SmPaGe₂O₈ (No. 119) was studied in r2SCAN shifted to the HSE06 gap, where its static index of refraction (electronic only) equals 1.93, its high-frequency dielectric constant equals 3.72, its refractive index at a wavelength of 589 nm equals 1.97, its birefringence in the long-wavelength limit equals 0.083, its 589 nm birefringence equals 0.089 and its constringence equals 32.
ZrPt₅As (No. 123) was studied in r²SCAN, where its average Bader volume of Zr equals 11.4 Å^3, its average Bader volume of Pt equals 18.3 Å^3 and its average Bader volume of As equals 13.5 Å^3.
Mn₄GeSe₈ (No. 166) was studied in r²SCAN, where its normalized volume derivative of the magnetic moment, (V/M)(dM/dV) equals 0.36 and its inverse volume compressibility equals 36.5 GPa.
Within HSE, rocksalt PbTe (No. 225) is found to have a calculated bandgap of 1.15 eV. When it is measured, the band gap is 0.31 eV (direct).
Within r²SCAN, Y3ScSi2 (Immm) is found to have a L* of 75, a redness (a*) of -1, a color parameter b* of 5 and a CIELAB chroma of 6.
Within r2SCAN+U, CeAc3O6 (R-3) is found to have a Ce-projected spin moment magnitude from a calculation with spin-orbit coupling of 0.92 Bohr magnetons and a total spin moment M_spin with spin–orbit coupling (SOC) of 0.99 μB per formula unit.
Na₄Ra₃Sb₄ (No. 71) was studied in r2SCAN+rVV10 shifted to the HSE06 gap, where its refractive index at 589 nm for light polarized along a equals 3.26, its n (E ∥ b, λ = 589 nm) equals 3.68 and its refractive index along the c axis at 589 nm equals 3.42.
Mg2Ga3Al3 (Pmmm) was studied in r²SCAN, where its 400–700 nm absorption cross section per volume of a sphere in water in the small-particle limit equals 3.9 μm²/μm³ and its 700–1350 nm absorption cross section per volume of a sphere in water in the small-particle limit equals 1.4 μm²/μm³.